First-principles data

At the PET-OMAD-S (machine-learned potential) level, scheelite-type WBaO$_4$ (space group I4$_1$/a) (-2.4% uniaxial deformation along [001]) shows a strain energy per atom of 1.727 meV/atom and a uniaxial stress (tension positive) of -1.371 GPa. At the DFT (PBEsol) level, Ti3Re8Al (space group P3m1) (+3% biaxial strain in the (0001) plane, other dimensions held) shows a strain energy per atom of 50.27 meV/atom and an average of the two in-plane principal stresses (tension taken as positive) of 15.94 GPa. According to SevenNet-0 (machine-learned potential), Mn3Fe2Co2 (space group R3m) (-0.5% biaxial strain in the (0001) plane) has a strain energy per atom of 0.799 meV/atom and an average of the two in-plane principal stresses (tension taken as positive) of -2.414 GPa. According to MACE-MPA-0 (machine-learned potential), AlSc$_2$YN$_4$ (space group C2/m) (+1% (010) biaxial strain) has a strain energy per atom of 2.845 meV/atom and an average of the two in-plane principal stresses (tension taken as positive) of 3.840 GPa. At the SevenNet-0 (machine-learned potential) level, CuAg$_3$S$_2$ (space group I4$_1$/a) (+1.6% (001) biaxial strain) shows a strain energy per atom of 1.231 meV/atom and an average of the two in-plane principal stresses (tension taken as positive) of 0.624 GPa. According to PET-OMAD-S+D3(BJ) (machine-learned potential), NaMgSb (space group P4/nmm) (+2% uniaxial strain along [110]) has a strain energy per atom of 1.243 meV/atom and a uniaxial stress (tension positive) of 0.782 GPa. At the PET-OMAD-S+D3(BJ) (machine-learned potential) level, BiAs$_7$S$_{12}$ (space group Pm) (+1.6% (010) biaxial strain) shows a strain energy per atom of 1.849 meV/atom and an average of the two in-plane principal stresses (tension taken as positive) of 0.895 GPa. According to DFT (PBEsol), AuScBaTe$_3$ (space group Cmcm) ((001) biaxial strain, ε$_∥$ = -2.4%, ε$_⊥$ = 0) has a strain energy per atom of 12.60 meV/atom and an average of the two in-plane principal stresses (tension taken as positive) of -3.089 GPa. At the DFT (PBEsol) level, Pb$_7$SSe$_5$Te (space group R3m) (+1.5% uniaxial deformation along [0001]) shows a strain energy per atom of 0.932 meV/atom and a uniaxial stress (tension positive) of 0.719 GPa. At the MACE-MPA-0 (machine-learned potential) level, GaPd$_6$Ba$_2$As (space group R$\bar{3}$m) (-1.5% uniaxial deformation along [0001]) shows a strain energy per atom of 0.658 meV/atom and a uniaxial stress (tension positive) of -0.628 GPa. At the PET-OMat-S (machine-learned potential) level, L12 SnNi$_3$ (space group Pm$\bar{3}$m) (+1.2% uniaxial deformation along [001]) shows a strain energy per atom of 0.858 meV/atom and a uniaxial stress (tension positive) of 1.788 GPa. At the r2SCAN+rVV10 level, C4H5NO4S (space group P-1) (+1.5% biaxial strain in the (001) plane) shows a strain energy per atom of 0.314 meV/atom and an average of the two in-plane principal stresses (tension taken as positive) of 0.346 GPa. At the MACE-MPA-0 (machine-learned potential) level, Y$_4$Sb$_3$S (space group Pmm2) ((100) biaxial strain, ε$_∥$ = +1.5%, ε$_⊥$ = 0) shows a strain energy per atom of 5.280 meV/atom and an average of the two in-plane principal stresses (tension taken as positive) of 1.890 GPa. According to PET-MAD-S 1.6 (machine-learned potential), Ag2CuAl5 (space group Cmmm) (-1.5% biaxial strain in the (010) plane) has a strain energy per atom of 4.188 meV/atom and an average of the two in-plane principal stresses (tension taken as positive) of -2.927 GPa. At the PET-OMAD-S (machine-learned potential) level, Al$_2$Ga$_5$P$_4$Sb$_3$ (space group R3m) (+1.2% (10$\bar{1}$0) biaxial strain) shows a strain energy per atom of 2.522 meV/atom and an average of the two in-plane principal stresses (tension taken as positive) of 1.417 GPa. At the PET-OMat-S+D3(BJ) (machine-learned potential) level, Bi$_2$Ge$_3$O$_9$ (space group P6$_3$/m) (+1.5% (0001) biaxial strain) shows a strain energy per atom of 2.072 meV/atom and an average of the two in-plane principal stresses (tension taken as positive) of 1.419 GPa. According to MACE-MPA-0+D3(BJ) (machine-learned potential), Ba2YNbO6 (space group Fm-3m) (-0.5% uniaxial strain along [111]) has a strain energy per atom of 0.195 meV/atom and a uniaxial stress (tension positive) of -0.823 GPa. According to DFT (r2SCAN), B1 CdS ((111) biaxial strain, ε$_∥$ = +3.6%, ε$_⊥$ = 0) has a strain energy per atom of 26.91 meV/atom and an average of the two in-plane principal stresses (tension taken as positive) of 5.809 GPa. According to PET-MAD-S 1.6 (machine-learned potential), Sc2InS (space group R-3m) (+1.5% uniaxial strain along [1-100]) has a strain energy per atom of 1.434 meV/atom and a uniaxial stress (tension positive) of 1.436 GPa. At the HISS level, W$_{10}$O$_{29}$ (space group P2/m) (strained +3.6% in shear between [001] and [010]) (remark: doubtful: the cells may differ in a second way, such as a distortion that only some of them made, so their differences needn't come from the stated change) shows a strain energy per atom of 3.260 meV/atom. According to PET-OMat-S (machine-learned potential), Co (space group P4132) (-4.5% biaxial strain in the (110) plane, other dimensions held) has a strain energy per atom of 51.08 meV/atom and an average of the two in-plane principal stresses (tension taken as positive) of -16.76 GPa. At the MACE-MPA-0+D3(BJ) (machine-learned potential) level, Nb2Re2S7Te (space group Pm) (+1.5% uniaxial strain along [010]) shows a strain energy per atom of 1.329 meV/atom and a uniaxial stress (tension positive) of 1.491 GPa. At the PET-OMat-S (machine-learned potential) level, Ag2CuInS4 (space group I-42m) (+1.6% biaxial strain in the (001) plane) shows a strain energy per atom of 1.403 meV/atom and an average of the two in-plane principal stresses (tension taken as positive) of 0.611 GPa. At the BEEF-vdW level, W2Mo2S5Te3 (space group P3m1) (-2.4% uniaxial strain along [11-20], other dimensions held) shows a strain energy per atom of 7.408 meV/atom and a uniaxial stress (tension positive) of -4.539 GPa. At the MACE-MPA-0 (machine-learned potential) level, Fe$_2$YGe$_2$ (space group I4/mmm) ((001) biaxial strain, ε$_∥$ = +2.25%, ε$_⊥$ = 0) shows a strain energy per atom of 8.687 meV/atom and an average of the two in-plane principal stresses (tension taken as positive) of 3.711 GPa. According to rev-vdW-DF2, CdPb$_2$Br$_6$ (space group P$\bar{3}$1m) (-1% uniaxial deformation along [11$\bar{2}$0]) has a strain energy per atom of 0.300 meV/atom and a uniaxial stress (tension positive) of -0.242 GPa. According to SevenNet-l3i5 (machine-learned potential), Al$_6$Ag$_2$CoRu (space group P3m1) (-2.4% (10$\bar{1}$0) biaxial strain) has a strain energy per atom of 12.59 meV/atom and an average of the two in-plane principal stresses (tension taken as positive) of -5.309 GPa. According to DFT (r2SCAN), Na$_6$Cs$_3$SbAs$_2$O$_{12}$ (space group I222) (strained +4.5% in shear between [010] and [001]) has a strain energy per atom of 1.726 meV/atom and a shear stress of 0.712 GPa. At the DFT (r2SCAN) level, Zn$_5$Cd$_3$Se$_4$Te$_4$ (space group R3m) (-2.25% uniaxial deformation along [0001], cell otherwise fixed) shows a strain energy per atom of 4.711 meV/atom and a uniaxial stress (tension positive) of -2.260 GPa. According to PET-OMat-S (machine-learned potential), Mg2Sc6O (space group Fm-3m) (-3% biaxial strain in the (110) plane) has a strain energy per atom of 15.59 meV/atom and an average of the two in-plane principal stresses (tension taken as positive) of -4.018 GPa. At the PBE0-1/3 level, stannite ZnCu$_2$GeSe$_4$ (+1.5% (110) biaxial strain) shows a strain energy per atom of 3.785 meV/atom and an average of the two in-plane principal stresses (tension taken as positive) of 1.814 GPa. At the MACE-MPA-0 (machine-learned potential) level, tetragonal TiCaO$_3$ (space group I4/mcm) (-0.75% uniaxial deformation along [110]) shows a strain energy per atom of 0.524 meV/atom and a uniaxial stress (tension positive) of -1.955 GPa.